Simulation summary

Within r2SCAN, Ni substituting for Al at the (112)[1-10] symmetric tilt grain boundary in θ-CuAl₂ (with 1.21 solute atoms per square nanometre) (remark: not checked against measurements; may include another fault beside the boundary; a lower structure may exist) is found to have a segregation energy from the same sort of site in bulk CuAl₂ (negative if bound) at the most stable site of -1.05 eV.